Calculated properties

## RuOF4* dissociation to RuF4* + O* on Al/Ru(0001) with 13.8 Al atoms/nm², slab area 1.02 × 10⁻¹⁴ cm² per cell
RPBE//rev-vdW-DF2 results
remark: an adsorbed state may be short-lived; it may split as it lands; no saddle, as the path falls straight to the products; further bonds break past the saddle; the top lies below the separated reactants or products
energy of the proposed path's top above the adsorbed reactant: -0.07 eV

## an As vacancy near the interface of HfO2 on In-terminated InAs(001), 1.9 Å into the InAs from interface 1, the upper cation-terminated (001) face of InAs against HfO2, at a site bonded to 4 In
HSE06 results
remark: one site in one model
net spin moment (charge state +1): 0.00 μB
shortest distance across the vacancy, In-In (charge state +1): 3.13 Å

## bare Mo(110) slab, F atom (bonded to Si, and to Mo of the surface) of intact adsorbed SiF2, adsorption density 0.89 nm⁻²
PBEsol ΔSCF on r2SCAN+rVV10 geometries results
remark: not checked against measurements
core-level F 1s binding-energy shift (relative to F bonded to Si in gaseous SiF2, after adding the adsorbate-free surface's work function): -3.19 eV

## a free-standing (011) film of 8 cation layers cut from polar orthorhombic (Pca21) Hf0.5Zr0.5O2, polar axis c, Hf and Zr in alternate planes, 1×2 cell, with 1 × (OH⁻ added on the positive face and H⁺ added on the negative face) per 75 Å² cell
r2SCAN on r2SCAN+rVV10 geometries results
remark: not checked against measurements; sensitive to the arrangement of H
vacuum level at the polarization's positive face minus that at its negative face: -0.11 eV

## amorphous SiO2 with a surface OH density of 4.1 nm⁻², band of the symmetric Si-O stretch of O bonded to two Si (mixed with the Si-C stretch of CH2 bonded to C and Si; the lower in wavenumber of 2 such; one mode per cell) at the reacting site after the step O-H* + O-Si(nPr)Cl2* → (O)2Si(nPr)Cl* + HCl (earlier: Si(nPr)Cl3 binds at O-H and loses Cl as HCl), computational cell 1.5 nm² in area
r2SCAN+rVV10 results
remark: one small patch, and a learned potential made the glass; the product may have lower forms; less sure, as it couples to atoms that were held
share of the named motion in the band: 34 %

## β-Ga2O3, Li_Ga defect, charge -2, at a 6-fold site of Ga, Cs symmetry, atom: the defect's Li, with 6 O as neighbours
HSE06 at r2SCAN's lattice results
single-atom (Einstein) wavenumber (stiffest axis, with all other atoms held): 395 cm-1

## (111)-oriented CdF2 surface, top Cd atom (originally bonded to 7 F) carrying 1 Me2amd (the surface has 1 F fewer; Me2amd = N,N'-dimethylacetamidinate), periodic surface cell, 1.50 nm² in area
r2SCAN+rVV10 results
remark: a state may be metastable
Bader charge of the Cd atom: 1.44 e
total Bader charge of the ligands: -0.46 e
outward displacement of the Cd atom: -0.01 Å
length of the Cd atom's shortest bond to the surface: 2.25 Å
number of the Cd atom's remaining bonds to the surface: 6

## W2N (I41/amd), Hf_W defect
r2SCAN results
remark: not checked against measurements; the host's order may not be its lowest; the ideal crystal is unstable in this method
solution energy (against bulk Hf and bulk W): -2.31 eV

## Si atom occupying an Zr site in amorphous Ru50Zr50, mean across local environments, one per site
r2SCAN results
remark: not checked against measurements; a learned potential made the glass; only 1 site gave a value; sites were chosen for an easy hop of the host's atom
binding energy to a neighbouring Zr vacancy (positive if they attract): -0.03 eV
barrier to hop into a neighbouring Zr vacancy: 0.23 eV

## reaction SiH4* → SiH3* + H* on Si-terminated MnP-type RhSi(011) (axes b < a < c) precovered with 4.4 PF3 per nm², slab area 1.58 × 10⁻¹⁴ cm² per cell
optB88-vdW//rev-vdW-DF2 results
remark: the same calculation in rev-vdW-DF2 missed its lab check on clean surfaces' barriers; no saddle was found on the path; it binds differently on the clean surface
energy of the proposed path's top less that on the clean surface, both relative to the gas: 0.05 eV

## amorphous Ga-Zn-O with Ga:Zn = 5:1, O atom (bonded to 3 Ga at 1.86 to 1.91 Å) (the lower in coupling of 2 such), defect-free, melt-quenched sample 3
r2SCAN results
remark: such values missed their lab check; a learned potential made the glass
quadrupole coupling C_Q of ¹⁷O: 5.72 MHz
field-gradient asymmetry η: 0.13

## third transition state in the aqueous cleavage of the Si-O bond of Si(OH)3-OGe(OH)3 (a cluster model of SiGe's oxide) by HF with H3PO4, 3 further explicit waters, etchant at 1 mol/L, its parts already together, associative path; at this point: Si-O breaks
ωB97M-V/SMD//B3LYP-D4 results
Si-O Wiberg bond order (bond to the leaving group): 0.21
intrinsic atomic orbital charge on the central Si: 1.97 e
intrinsic atomic orbital charge on the leaving O: -0.83 e

## N diffusion along the coherent interface of Ir(111) with Ru(0001), domain matching at 1:1 surface unit cells, 0° twist, Ru carrying strains of 0.5% and 0.5%
r2SCAN results
remark: this method missed its lab check; an idealized interface
activation energy including any defect formation (along [-101]): 1.68 eV
activation energy including any defect formation (along [1-21]): 1.68 eV
activation energy in the easiest direction minus the bulk's: -0.58 eV
activation energy in the easiest direction minus the bulk's, plus the segregation energy: -1.32 eV

## Os (P63/mmc), carbon hopping between interstitial positions
r2SCAN results
remark: this method missed its lab check on diffusivities
migration barrier for diffusion along [001] (without zero-point energy): 1.38 eV
migration barrier for diffusion along [001] (with zero-point energy): 1.38 eV

## monoclinic HfO2 (P21/c), La_Hf-Sn_Hf, q = -1
r2SCAN results
Bader charge of O (mean over 2 atoms 3.1 Å from the defect's centre): -1.35 e
Bader charge of O (mean over 2 atoms 3.2 Å from the defect's centre): -1.29 e
Bader charge of O (one atom 3.3 Å from the defect's centre): -1.32 e
Bader charge of O (one atom 3.5 Å from the defect's centre): -1.34 e
Bader charge of O (one atom 3.9 Å from the defect's centre): -1.34 e
Bader charge of O (one atom 4.0 Å from the defect's centre): -1.35 e

## Ru2Al3 (I4/mmm), indium diffusion via vacancies, occupying the Ru lattice site, associated with a missing Ru atom
r2SCAN results
remark: this method missed its lab check; an upper bound
activation energy of diffusion at a fixed vacancy concentration: 3.05 eV

## an O vacancy with added N near the interface of amorphous Al2O3 on amorphous InGa3Zn2O8, 0.4 Å into the amorphous Al2O3 from interface 2
r2SCAN results
remark: one site in one model; the defect moves or rebonds away from this site; includes a wider rearrangement of the stack; an unsure charge correction; the same calculation in HSE06 missed its lab check
transition level above valence band of amorphous InGa3Zn2O8 (+5/+4): 0.73 eV

## gas-phase protolysis Ni(CH2CHCH2)Cp + HBr → NiCpBr + CH3CHCH2
transition-state theory with Eckart tunneling on ωB97M-V//ωB97X-D3(BJ) results
remark: this method missed its lab check on rates; needs a change of spin, so may be far slower; another path, which needs no crossing of spins, may set the rate
log10 of the reaction probability per collision (100 °C, triplet path, high-pressure limit): -11.4
log10 of the reaction probability per collision (200 °C, triplet path, high-pressure limit): -9.5
log10 of the reaction probability per collision (300 °C, triplet path, high-pressure limit): -8.2
log10 of the reaction probability per collision (400 °C, triplet path, high-pressure limit): -7.3

## vapor-phase oxidative addition (OA) step Ir(CH2CHCH2)(CO)3 + HI → IrH(CH2CHCH2)I(CO)3
transition-state theory with Eckart tunneling on ωB97M-V//ωB97X-D3(BJ) results
remark: this method missed its lab check on rates; part of the path wasn't followed, so the barrier may be higher; may be far slower at low pressure
log10 of the rate constant in cm³ molecule⁻¹ s⁻¹ (100 °C, high-pressure limit): -19.9
log10 of the rate constant in cm³ molecule⁻¹ s⁻¹ (200 °C, high-pressure limit): -18.5
log10 of the rate constant in cm³ molecule⁻¹ s⁻¹ (300 °C, high-pressure limit): -17.5
log10 of the rate constant in cm³ molecule⁻¹ s⁻¹ (400 °C, high-pressure limit): -16.9

## Mg+Ti co-substituted rocksalt Al0.67Sc0.33N (cation-site fractions: 4.17% Mg, 4.17% Ti), fully relaxed Al28Sc16Ti2Mg2N48 supercell, one special quasi-random structure
HSE06 on r2SCAN+rVV10 geometries results
remark: not checked against measurements
highest filled level relative to the wurtzite phase's (aligned at the anions): 1.06 eV
lowest empty level relative to the wurtzite phase's (aligned at the anions): -0.57 eV

## Si2H6 adsorbed on Si-terminated tetragonal MoSi2(112) precovered with 3.6 (Cp) per nm², slab area 1.65 × 10⁻¹⁴ cm² per cell
RPBE//rev-vdW-DF2 results
remark: the same calculation in rev-vdW-DF2 missed its lab check on clean surfaces; the search may have missed a lower arrangement of the layer
adsorption energy (negative if bound): 0.25 eV

## the gas-phase insertion GeH4 + SiHCl → GeH3SiH2Cl
PW6B95-D3(BJ)//ωB97X-D3(BJ) results
reaction enthalpy at 298 K: -198.6 kJ/mol

## wet-chemical Si-H bond oxidation by aqueous H2O2 in a SiH(SiH3)(OH)-H cluster representing silicon, 1 M etchant, +3 explicit H2O, multi-step oxidation
ωB97M-V/C-PCM//B3LYP-D4 results
remark: this method missed its lab check; in ωB97M-V/SMD it lies below a neighboring minimum, so is no barrier from that side
Gibbs energy of the first transition state relative to the separated reactants (Si-O forms and H transfer, 25 °C): 74.4 kJ/mol

## gaseous RuMe2, name: dimethylruthenium
binary-encounter-Bethe (BEB) theory on G0W0 levels//ωB97X-D3(BJ) results
remark: not checked against measurements
electron-impact ionization rate coefficient (Maxwellian electrons, kT = 2 eV): 1.1e-15 m³/s
electron-impact ionization rate coefficient (Maxwellian electrons, kT = 3 eV): 6.3e-15 m³/s
electron-impact ionization rate coefficient (Maxwellian electrons, kT = 5 eV): 3.1e-14 m³/s
electron-impact ionization rate coefficient (Maxwellian electrons, kT = 10 eV): 1.3e-13 m³/s